Computed values

Crystal; Functional; Remark; Theoretical insulator gap [eV]
SiGe/HfO2 interface; dielectric-dependent PBE0; "a learned potential made the glass; this method failed its lab check"; 6.232
InP/Sn0.7Nb0.3O2.15 interface; dielectric-dependent PBE0; "a learned potential made the glass; this method failed its lab check"; 4.280
GaN/P0.8Al0.2O2.3 interface; dielectric-dependent PBE0; a learned potential made the glass; 9.455
Si/Hf0.7Ta0.3O2.15 interface; dielectric-dependent PBE0; "a learned potential made the glass; this method failed its lab check"; 5.758
amorphous SnO2 on Si; dielectric-dependent PBE0; "a learned potential made the glass; this method failed its lab check"; 2.889
GaN/Si0.5Ta0.5O1.93N0.21 interface; dielectric-dependent PBE0; a learned potential made the glass; 6.152
ML WS2/Al0.6Si0.4O1.7 interface; dielectric-dependent PBE0; "a learned potential made the glass; this method failed its lab check"; 8.139
GaN/BTmO3 interface; dielectric-dependent PBE0; "a learned potential made the glass; 4f levels left out"; 7.452
Si3Ge/Zr0.2Ti0.8O2 interface; dielectric-dependent PBE0; "a learned potential made the glass; this method failed its lab check"; 4.780
amorphous Al0.5Y0.5O0.91N0.39 on GaN; dielectric-dependent PBE0; a learned potential made the glass; 4.562
InGaAs2/Tm0.6Ga0.4O1.5 interface; dielectric-dependent PBE0; "a learned potential made the glass; this method failed its lab check; 4f levels left out"; 5.238
GaN/Sc0.6Hf0.4O1.7 interface; dielectric-dependent PBE0; a learned potential made the glass; 6.102
Ge/Y0.7Sc0.3O1.09N0.27 interface; dielectric-dependent PBE0; "a learned potential made the glass; this method failed its lab check"; 4.187
Si/Si0.6Ho0.4O1.8 interface; dielectric-dependent PBE0; "a learned potential made the glass; this method failed its lab check; 4f levels left out"; 7.714
4H-SiC/Mg0.8La0.2O1.1 interface; dielectric-dependent PBE0; a learned potential made the glass; 5.428
InGaAs2/Si0.1Sn0.9O2 interface; dielectric-dependent PBE0; "a learned potential made the glass; this method failed its lab check"; 3.471